ZrSiO4 [I41/amd], V_Zr-F_O pair, charge state 0, total spin 1/2, approximate point group C1 | DD-PBE0 on HSE06 geometries (remark: this charge is never the stable one) | integrated spin density summed over all F sites 0.00 electrons | integrated spin density summed over all O sites 1.01 electrons | integrated spin density summed over all Si sites -0.01 electrons | integrated spin density summed over all Zr sites -0.01 electrons